Relaxed structures from a DFT study of these cases:
- Nb in place of one Ti atom in the top plane of the Ti(0001) surface
- Nb in place of one Ti atom 2.2 Å below the Ti(0001) surface
- Nb in place of one Ti atom 4.5 Å below the Ti(0001) surface

They can include metastable forms, forms that only their symmetry keeps from distorting, and reference structures, such as a clean host or a free molecule. Many lattices were held, and may come from another functional. Learned potentials proposed many of the starting structures, and made any amorphous part.

A slab (1 Nb and 41 Ti atoms), relaxed in rev-vdW-DF2 with the first 14 atoms held:
42
Lattice="7.7096 0 0 -3.8548 6.6767 0 0 0 25" pbc="T T F"
Ti 6.058 0.318 5.5
Ti 1.101 1.272 5.5
Ti 3.855 2.225 5.5
Ti -1.101 3.179 5.5
Ti 1.652 4.133 5.5
Ti 4.405 5.087 5.5
Ti -0.551 6.041 5.5
Ti 4.406 0.636 7.805
Ti -0.551 1.59 7.805
Ti 2.203 2.543 7.805
Ti 4.956 3.497 7.805
Ti 0 4.451 7.805
Ti 2.753 5.405 7.805
Ti -2.203 6.359 7.805
Ti 6.064 0.312 10.148
Ti 1.103 1.27 10.134
Ti 3.852 2.223 10.134
Ti -1.102 3.178 10.134
Ti 1.653 4.141 10.147
Ti 4.397 5.083 10.148
Ti -0.551 6.043 10.134
Ti 4.393 0.65 12.433
Ti -0.518 1.604 12.433
Ti 2.195 2.524 12.432
Ti 4.953 3.459 12.432
Ti -0.032 4.471 12.432
Ti 2.752 5.403 12.438
Ti -2.186 6.36 12.432
Ti 6.022 0.418 14.746
Ti 1.577 4.048 14.745
Ti 4.51 5.061 14.745
Ti 1.083 1.204 14.833
Ti 3.806 2.27 14.833
Ti -1.103 3.176 14.79
Ti -0.488 6.053 14.832
Nb 2.752 5.399 16.711
Ti 4.41 0.661 17.003
Ti -0.552 1.611 17.004
Ti 2.172 2.53 17.004
Ti 4.978 3.477 17.005
Ti -0.025 4.432 17.005
Ti -2.183 6.33 17.004

A slab (1 Nb and 41 Ti atoms), relaxed in rev-vdW-DF2 with the first 14 atoms held:
42
Lattice="7.7096 0 0 -3.8548 6.6767 0 0 0 25" pbc="T T F"
Ti 6.058 0.318 5.5
Ti 1.101 1.272 5.5
Ti 3.855 2.225 5.5
Ti -1.101 3.179 5.5
Ti 1.652 4.133 5.5
Ti 4.405 5.087 5.5
Ti -0.551 6.041 5.5
Ti 4.406 0.636 7.805
Ti -0.551 1.59 7.805
Ti 2.203 2.543 7.805
Ti 4.956 3.497 7.805
Ti 0 4.451 7.805
Ti 2.753 5.405 7.805
Ti -2.203 6.359 7.805
Ti 6.055 0.323 10.14
Ti 1.097 1.27 10.14
Ti 3.85 2.227 10.138
Ti -1.101 3.179 10.14
Ti 1.65 4.136 10.139
Ti 4.404 5.087 10.138
Ti -0.553 6.042 10.145
Ti -0.555 1.592 12.44
Ti 2.192 2.551 12.428
Ti 4.948 3.49 12.427
Ti 2.759 5.408 12.427
Ti 4.396 0.629 12.451
Ti -0.01 4.462 12.45
Ti -2.197 6.36 12.451
Ti 6.063 0.341 14.788
Ti 1.07 1.278 14.79
Ti 3.854 2.242 14.779
Ti -1.099 3.166 14.79
Ti 1.652 4.129 14.776
Ti 4.388 5.09 14.78
Nb -0.556 6.05 14.908
Ti 2.197 2.528 16.933
Ti 4.961 3.52 16.937
Ti 2.717 5.416 16.934
Ti 4.435 0.704 17.015
Ti -0.564 1.597 16.991
Ti 0.018 4.395 17.011
Ti -2.288 6.372 17.016

A slab (1 Nb and 41 Ti atoms), relaxed in rev-vdW-DF2 with the first 14 atoms held:
42
Lattice="7.7096 0 0 -3.8548 6.6767 0 0 0 25" pbc="T T F"
Ti 6.058 0.318 5.5
Ti 1.101 1.272 5.5
Ti 3.855 2.225 5.5
Ti -1.101 3.179 5.5
Ti 1.652 4.133 5.5
Ti 4.405 5.087 5.5
Ti -0.551 6.041 5.5
Ti 4.406 0.636 7.805
Ti -0.551 1.59 7.805
Ti 2.203 2.543 7.805
Ti 4.956 3.497 7.805
Ti 0 4.451 7.805
Ti 2.753 5.405 7.805
Ti -2.203 6.359 7.805
Ti 6.058 0.315 10.121
Ti 1.105 1.274 10.121
Ti -1.104 3.183 10.12
Ti 3.858 2.226 10.153
Ti 1.652 4.132 10.153
Ti 4.405 5.09 10.153
Ti -0.55 6.042 10.152
Ti 4.415 0.63 12.452
Nb -0.547 1.594 12.474
Ti 2.213 2.54 12.454
Ti 4.965 3.507 12.453
Ti -0.004 4.451 12.452
Ti 2.751 5.406 12.454
Ti -2.195 6.368 12.452
Ti 6.067 0.323 14.849
Ti 1.103 1.278 14.847
Ti 3.856 2.229 14.811
Ti -1.096 3.179 14.848
Ti 1.66 4.142 14.813
Ti 4.411 5.086 14.813
Ti -0.546 6.044 14.808
Ti 4.398 0.641 16.976
Ti -0.544 1.592 17.014
Ti 2.21 2.557 16.982
Ti 4.952 3.494 16.982
Ti 0.012 4.462 16.976
Ti 2.766 5.401 16.985
Ti -2.196 6.352 16.976
